rhombohedral TiBaO3 (space group R3m, No. 160), Au_Ti | HSE06 | PL FWHM (300 K, hole capture, initial charge -2) 0.69 eV
YAG (Al5Y3O12), Au_Y | DD-RSH-CAM | PL FWHM (300 K, hole capture, initial charge -2) 0.73 eV
zinc-blende GaP (space group F-43m), Pt on Ga's site | DD-RSH-CAM | full width at half maximum of the emission band at 300 K for electron capture at charge 0 0.23 eV
ordered In0.125Al0.875N (space group Cm, No. 8), Li_In, atomically ordered alloy | DD-RSH-CAM | full width at half maximum of the emission band at 300 K for electron capture at charge -1 0.66 eV
ordered ZnSe0.25S0.75 (space group P-43m, No. 215), Cu_Zn, atomically ordered alloy | HSE06 (remark: this method missed its lab check on levels) | full width at half maximum of the emission band at 300 K for electron capture at charge 0 0.28 eV
cubic ZnS, W_Zn | DD-RSH-CAM | full width at half maximum of the emission band at 300 K for electron capture at charge +2 0.39 eV
Ga3AlP4 (space group P-43m), K on Al's site, an ordered alloy | DD-RSH-CAM | PL FWHM (300 K, hole capture, initial charge -2) 0.23 eV
Ge4SeS3 (space group P-1), In on Ge's site, an ordered alloy, on the 2i site with 3 S neighbours at a mean 2.44 Å | HSE06 (remark: a charge may not be stable; not checked against measurements) | full width at half maximum of the emission band at 300 K for electron capture at charge 0 0.30 eV
MgZn7Se8 (space group F-43m), Cu on Zn's site, an ordered alloy, on the 4b site with 4 Se neighbours at a mean 2.47 Å | DD-RSH-CAM (remark: this method missed its lab check on levels) | full width at half maximum of the emission band at 300 K for electron capture at charge 0 0.25 eV
ordered In0.25Al0.75As (space group P-43m, No. 215), Mo_i, atomically ordered alloy | DD-RSH-CAM (remark: a lower state may be missing; this method missed its lab check on levels) | PL FWHM (300 K, hole capture, initial charge 0) 0.24 eV
ordered Mg0.5Zn0.5Se (space group P-4m2, No. 115), Au_Zn, atomically ordered alloy | HSE06 | full width at half maximum of the emission band at 300 K for electron capture at charge 0 0.29 eV
magnesium aluminium oxide spinel, Bi replacing Al | DD-RSH-CAM (remark: a charge may not be stable) | full width at half maximum of the emission band at 300 K for electron capture at charge +1 0.82 eV
ordered AlSb0.75As0.25 (space group P-43m, No. 215), W_i, atomically ordered alloy | DD-RSH-CAM (remark: a lower state may be missing; this method missed its lab check on levels) | PL FWHM (300 K, hole capture, initial charge 0) 0.19 eV
CaF2 (space group Fm-3m), Se on F's site | HSE06 (remark: not checked against measurements) | PL FWHM (300 K, hole capture, initial charge -1) 0.70 eV
cristobalite-like GeSe2 (space group I-42d, No. 122), Pt_Ge | HSE06 (remark: a lower state may be missing) | full width at half maximum of the emission band at 300 K for electron capture at charge 0 0.28 eV
ordered GeSe0.75S0.25 (space group P-1, No. 2), N_Se, chemically ordered alloy, 2i site, 3 Ge neighbors, mean bond length 2.56 Å | DD-RSH-CAM (remark: may be too deep; a lower state may be missing; this method missed its lab check on levels) | full width at half maximum of the emission band at 300 K for electron capture at charge 0 0.29 eV